DFT results

formula  symmetry  system  method  remark  result
vitreous Al2O3  -  reaction Al-O + H2S → Al-SH + H-O of one molecule with one Al-O bond, for one representative 1.82 Å Al–O bond, attacked Al coordinated by 5 O, leaving O by 3 Al, at 118° and 132° to the breaking bond  rev-vdW-DF2 on r²SCAN+rVV10 geometries  barely checked against measurements; a learned potential made the glass; other bonds change too; probably about 0.2 eV too low, to judge by coupled cluster on molecules; the search is unsure in glasses with a metal; the attacked bond doesn't fully break  reaction barrier measured from the molecule's most stable state beside the bond 0.19 eV
O-site Cl in amorphous In-Zn mixed oxide ([In]:[Zn] = 5:1)  -  site-averaged, E_F at the CBM, relative to ½Cl2 and ½O2  DFT-r2SCAN  a learned potential made the glass; not checked against measurements; some sites trap no further electrons  defect formation energy E^f[X^q] for q = +1 0.65 eV
Si* on Ru(0001)  -  most favorable site, 1.7 Si atoms nm⁻²  RPBE on rescaled rev-vdW-DF2 geometries  the same calculation in rev-vdW-DF2 missed its lab check on pure metals  adsorption energy (Si taken from solid Si, negative if exothermic) -0.88 eV
CNH* → NH* + C* on Ru/Si-terminated RuSi(110) (CsCl structure)  -  -  RPBE//rev-vdW-DF2  -  transition-state energy relative to the adsorbed reactant 2.37 eV
an O vacancy with added 2 H near the interface of amorphous SiO2 on amorphous InGaZnO4 (model 2)  -  0.5 Å into the amorphous InGaZnO4 from interface 1  HISS  one site in one model; includes a wider rearrangement of the stack; a lower structure may be missing; the passivant doesn't stay bonded at the defect; a nearby site is lower; a lower state of another sort isn't counted; an unsure charge correction; not checked against measurements  passivation reaction energy at the midgap Fermi level of amorphous InGaZnO4, chemical potential set by H2 molecules (negative if exothermic) -3.03 eV
gaseous MgBr(NH2)  -  name: amidobromomagnesium  binary-encounter-Bethe (BEB) theory on Hartree-Fock orbitals with an ωB97M-V threshold  not checked against measurements  rate coefficient for ionization by electron impact (Maxwell–Boltzmann distribution, k_BT_e = 2 eV) 3.9e-16 m³/s; rate coefficient for ionization by electron impact (Maxwell–Boltzmann distribution, k_BT_e = 3 eV) 3e-15 m³/s; rate coefficient for ionization by electron impact (Maxwell–Boltzmann distribution, k_BT_e = 5 eV) 1.7e-14 m³/s; rate coefficient for ionization by electron impact (Maxwell–Boltzmann distribution, k_BT_e = 10 eV) 8e-14 m³/s
monoclinic HfO2  P21/c  interstitial N, charge +1  DFT-r2SCAN  such values missed their lab check, which had only other elements; the frozen core may make Hf's shifts 10 to 20% too large  initial-state ΔBE(Hf 4f) vs. defect-free crystal (single atom at r = 2.2 Å from defect center) 0.19 eV; initial-state ΔBE(Hf 4f) vs. defect-free crystal (single atom at r = 2.4 Å from defect center) 0.19 eV; initial-state Hf 4f BE shift vs. the perfect crystal (avg. of 2 atoms, 3.0 Å from defect center) 0.40 eV; initial-state ΔBE(Hf 4f) vs. defect-free crystal (single atom at r = 3.1 Å from defect center) 0.19 eV; initial-state ΔBE(Hf 4f) vs. defect-free crystal (single atom at r = 3.5 Å from defect center) 0.38 eV
oxidation of the germanium model compound GeF3–GeH3 at its Ge–Ge bond with AcOOH in water  -  multistep oxidation in 1 M etchant with 3 extra explicit solvent waters  ωB97M-V/SMD//B3LYP-D4  this method missed its lab check  Gibbs free energy of the product complex relative to the separated reactants at 25 °C -376.3 kJ mol⁻¹
lone Rh ad-atom on Mo(110)  -  -  DFT-PBEsol  the same calculation in r2SCAN+rVV10 missed its lab check on metal adatoms  ΔE_ads from the free atom (negative = exothermic) -6.810 eV
non-crystalline In-Zn oxide of metal composition In:Zn = 1:5  -  In atom (bonded to 6 O at 2.09 to 2.25 Å), defect-free quenched configuration #1  LAK on r²SCAN geometries  such values missed their lab check, which had only other elements; a learned potential made the glass  ¹¹⁵In nuclear quadrupole coupling constant (C_Q) -84 MHz
RuAl  No. 221  Pd dopant on a Ru site  LAK + defect scattering theory  not checked against measurements  dilute-limit defect resistivity per at.% 2.16 μΩ cm per at.%
Ti_Ta substitutional defect in amorphous Ta75Si25  -  averaged over sites  DFT-r2SCAN  not checked against measurements; a learned potential made the glass  substitution energy relative to bulk Ti and bulk Ta -0.30 eV